bixbyite diindium trioxide, Cr_In defect, charge +2, spin 1/2, on the In site with 6 O at a mean 2.19 Å, about C2 symmetry, nucleus: O with 1 Cr at 1.82 Å and 3 In at 2.32 to 2.36 Å, 1.82 Å from the atom with the most spin, mean of 2 alike / DD-PBE0 on HSE06 geometries / isotropic ¹⁷O HFCC -0.24 MHz / anisotropic part b of the ¹⁷O hyperfine interaction (A∥ = a_iso + 2b) -8.88 MHz / spin density integrated over the atom's Voronoi cell 0.017 electrons